Calculations on a Cl atom (bonded to Al; accepting an H bond from O; one of 2 alike) of intact adsorbed AlCl3 on monoclinic HfO2(001) hydroxylated to 7.6 bridged OH groups/nm² (coverage 0.95 per nm²) with PBEsol ΔSCF on r²SCAN+rVV10 geometries (remark: not checked against measurements; at best metastable, as a reacted form is lower) yield a Cl 2p3/2 binding energy shift relative to Cl bonded to Al in gas-phase AlCl3 of -2.18 eV.
With HSE06 ΔSCF on r²SCAN+rVV10 geometries, we obtain for a Cl atom (bonded to Zr; one of 3 alike) of intact adsorbed ZrCl4 on clean Ge(100)-p(2×2) surface with asymmetric dimers (coverage 0.78 per nm²) (remark: not checked against measurements) a Cl 2p3/2 binding energy shift relative to Cl bonded to Zr in gas-phase ZrCl4 of -2.81 eV.
With r²SCAN ΔSCF on r²SCAN+rVV10 geometries, we obtain for a Cl atom (in Cl3Si; bonded to Si; Cl-Si 2.11 Å) of the adsorbed product of the step Si2Cl6 → SiCl3* + SiCl3* (SiCl3 = trichlorosilyl) on clean MgO(100) surface (coverage 0.71 per nm²) (remark: not checked against measurements; the product may have lower forms) a Cl 2p3/2 binding energy shift relative to Cl bonded to Si in gas-phase Si2Cl6 of -3.42 eV, a Cl 2p3/2 CLS in the initial-state approximation, relative to Cl bonded to Si in isolated Si2Cl6 molecules of -2.43 eV and a final-state component ΔE_final of the Cl 2p3/2 shift from Cl bonded to Si in Si2Cl6 gas of -0.99 eV.
Calculations on a Cl atom (in Cl3Ti; bonded to Ti, and to 2 W of the surface) of the adsorbed product of the step TiCl4 → TiCl3* + Cl* on O(2×1)/W(110) with threefold-hollow adsorption at θ_O = 0.5 (coverage 0.88 per nm²) with PBEsol ΔSCF on r²SCAN+rVV10 geometries (remark: not checked against measurements; the product may have lower forms) yield a ΔBE(Cl 2p3/2) vs. Cl bonded to Ti in TiCl4(g) (adsorbate-free surface work function Φ added) of -1.95 eV.
Calculations on a Cl atom (in Cl4W; bonded to W, and to Al of the surface; one of 2 alike) of the adsorbed product of the step WCl5 → WCl4* + Cl* on pristine aluminum (111) substrate (coverage 0.91 per nm²) with r²SCAN ΔSCF on r²SCAN+rVV10 geometries (remark: not checked against measurements; the product may have lower forms) yield a ΔBE(Cl 2p3/2) vs. Cl bonded to H in HCl(g) (adsorbate-free surface work function Φ added) of -4.28 eV, a Cl 2p3/2 BE shift, initial-state part (adsorbate-free surface WF added, reference: Cl bonded to H in gas-phase HCl) of -0.30 eV and a Cl 2p3/2 BE shift due to final-state effects, referenced to Cl bound to H in HCl vapor (WF of the adsorbate-free surface added to the BE) of -3.98 eV.
Calculations on a Cl atom (in Cl3Ti; bonded to Ti, and to Ti of the surface) of the adsorbed product of the step O-H* + TiCl4 → O-TiCl3* + HCl on TiO2(001) (anatase, hydroxylated, terminal OH at 4.7 nm⁻²) (coverage 0.78 per nm²) with HSE06 ΔSCF on r²SCAN+rVV10 geometries (remark: not checked against measurements; the real surface's full reconstruction is left out; the product may have lower forms) yield a Cl 2p3/2 binding energy shift relative to Cl bonded to Ti in gas-phase TiCl4 of -1.96 eV.
With HSE06 ΔSCF on r²SCAN+rVV10 geometries, we obtain for a Cl atom (bonded to In of the surface) of reacted HfCl4 (split into Cl3Hf (on In and O) and Cl (on In)) on hydroxylated cubic bixbyite In2O3(111) (3.4 bridging OH/nm²) (coverage 0.56 per nm²) (remark: not checked against measurements; other products may be lower) a Cl 2p3/2 binding energy shift relative to Cl bonded to Hf in gas-phase HfCl4 of -4.14 eV.
With PBEsol ΔSCF on r²SCAN+rVV10 geometries, we obtain for a Cl atom (bonded to Ta of the surface) of reacted SiH3Cl (split into SiH2 (on N and Ta), H (on Ta) and Cl (on Ta)) on clean, distorted cubic TaN(100) surface (coverage 0.65 per nm²) (remark: not checked against measurements; the thin slab distorts; the surface is metastable, as it has a lower form; the slab is probably too thin, so it may be 0.4 eV off; other products may be lower) a ΔBE(Cl 2p3/2) vs. Cl bonded to Si in SiH3Cl(g) (adsorbate-free surface work function Φ added) of -4.37 eV.
Calculations on a Cl atom (bonded to Si, and to Ti of the surface; one of 2 alike) of intact adsorbed SiCl2 on pristine (001) facet of C54-type TiSi2 (coverage 0.64 per nm²) with PBEsol ΔSCF on r²SCAN+rVV10 geometries (remark: not checked against measurements; the thin slab distorts; the surface is metastable, as it has a lower form; at best metastable, as a reacted form is lower) yield a ΔBE(Cl 2p3/2) vs. Cl bonded to Si in SiCl2(g) (adsorbate-free surface work function Φ added) of -2.78 eV.
With r²SCAN ΔSCF on r²SCAN+rVV10 geometries, we obtain for a Cl atom (bonded to Hf; one of 4 alike) of intact adsorbed HfCl4 on NH2-terminated α-cristobalite SiO2(101) (4.9 NH2/nm²) (coverage 0.61 per nm²) (remark: not checked against measurements; one of several forms of this termination; the surface is metastable, as it has a lower form) a Cl 2p3/2 binding energy shift relative to Cl bonded to Hf in gas-phase HfCl4 of -3.06 eV, a Cl 2p3/2 CLS in the initial-state approximation, relative to Cl bonded to Hf in isolated HfCl4 molecules of -2.22 eV and a final-state component ΔE_final of the Cl 2p3/2 shift from Cl bonded to Hf in HfCl4 gas of -0.84 eV.
Calculations on a Cl atom (bonded to 2 La of the surface; accepting an H bond from O) of reacted HCl (split into Cl (on La) and H (on O)) on clean hexagonal La2O3(0001) (coverage 0.83 per nm²) with PBEsol ΔSCF on r²SCAN+rVV10 geometries (remark: not checked against measurements; other products may be lower; a little less sure, as it converged slowly) yield a Cl 2p3/2 binding energy shift relative to Cl bonded to H in gas-phase HCl of -4.82 eV.
Calculations on a Cl atom (bonded to W, and to Co of the surface) of intact adsorbed WCl5 on pristine cobalt (0001) substrate (coverage 1.19 per nm²) with RPBE ΔSCF on r²SCAN+rVV10 geometries (remark: not checked against measurements) yield a ΔBE(Cl 2p3/2) vs. Cl bonded to H in HCl(g) (adsorbate-free surface work function Φ added) of -3.80 eV.